We ran r²SCAN on 2H-BaMnO3 (P6_3/mmc) and found that its magnetization μ_0M (r2SCAN) is 0.00 T.
We ran r²SCAN on GaO4Ru (I4_1md) and found that its calculated density is 6.30 g/cm³, its decomposition energy (negative if stable) is 4 meV/atom and its energy of cohesion is 4.88 eV/atom.